Calculated properties

When a free-standing 0.44 nm diameter [100] nanowire of Pt [Fm-3m] (4 atoms per repeat) is calculated with r²SCAN on rescaled PBEsol geometries, the N(E$_{F}$) is 1.48 states/(eV atom).
When randomly placed Al atoms on Mo sites in Mo2N [I41/amd] (3.1 per 100 lattice sites, or 5% of the Mo sites) is calculated with LDA on PBEsol geometries (remark: the perfect host distorts too; even the perfect host changes shape in PBEsol, so it may not keep this structure), the N(E$_{F}$) is 0.57 states/(eV atom).
We ran r²SCAN on a free-standing 0.77 nm thick (100) film of Ir [Fm-3m] (4 atomic layers, with 6.7 F atoms/nm² adsorbed in an ordered layer on the top face) and found that its N(E$_{F}$) per atom of the conductor is 1.29 states/(eV atom).
We ran LDA on PBEsol geometries on amorphous-phase W$_{72}$Si$_{18}$N$_{10}$ (melt-quenched) (remark: a learned potential made the glass) and found that its electronic density of states at the Fermi energy is 0.58 states/(eV atom).
We ran r²SCAN on an isolated [110] nanowire with a diameter of 0.8 nm, made of PtAl [P2$_{1}$3] (24 atoms per repeat, as Al12Pt12) and found that its N(E$_{F}$) is 0.465 states/(eV atom).
When a free-standing 3.92 nm thick (111) film of Cu [Fm-3m] (19 atomic layers) is calculated with PBEsol on rescaled r²SCAN geometries, the N(E$_{F}$) is 0.302 states/(eV atom).
When an isolated [111] nanowire with a diameter of 1.73 nm, made of niobium metal [Im$\bar{3}$m] (37 atoms per repeat) is calculated with PBEsol + non-self-consistent spin-orbit coupling on rescaled r²SCAN geometries (remark: functionals differ widely on its moments; its moments gain little, and may vanish with more k-points), the N(E$_{F}$) is 1.20 states/(eV atom).
We ran PBEsol + non-self-consistent spin-orbit coupling on rescaled r²SCAN geometries on a freestanding 1.3-nm-thick (0001)-oriented thin film of tantalum mononitride [P$\bar{6}$m2] (9 atomic layers, both faces Ta-terminated) (remark: functionals differ widely on its moments) and found that its N(E$_{F}$) is 0.331 states/(eV atom).
We ran PBEsol on rescaled r²SCAN geometries on a free-standing 1.18 nm thick (001) film of NbAs [I41md] (8 atomic layers, unlike faces with the top one Nb-terminated, with 8.3 F atoms/nm² adsorbed in an ordered layer on the top face) and found that its N(E$_{F}$) per atom of the conductor is 0.522 states/(eV atom).
When a freestanding 1.18-nm-thick (111)-oriented thin film of scandium trialuminide [Pm$\bar{3}$m] (5 atomic layers, with 3.5 H atoms/nm² adsorbed in an ordered layer on the top face) is calculated with r²SCAN, the N(E$_{F}$) per atom of the conductor is 0.358 states/(eV atom).
When an isolated [110] nanowire with a diameter of 1.32 nm, made of elemental silver [Fm$\bar{3}$m] (23 atoms per repeat) is calculated with r²SCAN, the N(E$_{F}$) is 0.265 states/(eV atom).
We ran r²SCAN on PBEsol geometries on antisite disorder in RhAl [Pm-3m] (long-range order parameter 0.00, where 1 is ordered and 0 random) (remark: the lattice partly rebuilt itself on relaxing; a cell changed shape, which a film might not allow; not fully relaxed) and found that its N(E$_{F}$) is 0.47 states/(eV atom) and its ΔE per atom with respect to the ideal crystal is 0.465 eV per atom.
When a freestanding 0.39-nm-thick (001)-oriented thin film of tungsten disilicide [I4/mmm] (3 atomic layers, both faces Si-terminated and cut 1.29 Å above the next W layer) is calculated with PBEsol + non-self-consistent spin-orbit coupling on rescaled r²SCAN geometries (remark: a lower magnetic state may have been missed), the N(E$_{F}$) is 1.18 states/(eV atom).
When a freestanding 2.96-nm-thick (110)-oriented thin film of IrAl [Pm$\bar{3}$m] (14 atomic layers) is calculated with PBEsol + non-self-consistent spin-orbit coupling on rescaled r²SCAN geometries, the N(E$_{F}$) is 0.215 states/(eV atom).
We ran r²SCAN on PBEsol geometries on antisite disorder in LiAl [Fd-3m] (long-range order parameter 0.75, where 1 is ordered and 0 random) and found that its N(E$_{F}$) is 0.22 states/(eV atom) and its ΔE per atom with respect to the ideal crystal is 0.060 eV per atom.
We ran r²SCAN on PBEsol geometries on randomly located aluminum vacancy defects (V_Al) in Cu$_{3}$Al [Pmmn] (6.2 per 100 lattice sites, or 25% of the Al sites) and found that its N(E$_{F}$) is 0.29 states/(eV atom).